Calculated properties

rigid-ion Morse (force field) gives Sc2MnTiO6 (scandium manganese titanium oxide) (R3) a second-order elastic constant C44 of 85.21 GPa, a Poisson's ratio (Voigt–Reuss–Hill average) of 0.285, a vL (polycrystal) of 8.362 km s⁻¹, a transverse elastic wave velocity in the polycrystal of 4.585 km s⁻¹ and an elastic-constant Debye temperature TD of 675.1 K.

PET-OMat-S (machine-learned potential) gives In4BNAs4 (R3m) a second-order elastic constant C44 of 25.38 GPa, a Poisson's ratio (Voigt–Reuss–Hill average) of 0.315, a Vickers hardness predicted by an empirical model of 3.898 GPa, a vL (polycrystal) of 4.156 km s⁻¹, a transverse elastic wave velocity in the polycrystal of 2.158 km s⁻¹ and an elastic-constant Debye temperature TD of 251.1 K.

PET-OMat-S (machine-learned potential) gives Zn5MgS4Te2 (R3) a second-order elastic constant C44 of 19.34 GPa, a Poisson's ratio (Voigt–Reuss–Hill average) of 0.308, a vL (polycrystal) of 4.500 km s⁻¹, a transverse elastic wave velocity in the polycrystal of 2.372 km s⁻¹ and an elastic-constant Debye temperature TD of 275.0 K.

MACE-MPA-0 (machine-learned potential) gives CsTmS2 (cesium thulium sulfide) (P63/mmc) a second-order elastic constant C44 of 24.36 GPa, a Poisson's ratio (Voigt–Reuss–Hill average) of 0.248, a vL (polycrystal) of 3.890 km s⁻¹, a transverse elastic wave velocity in the polycrystal of 2.253 km s⁻¹ and an elastic-constant Debye temperature TD of 243.6 K.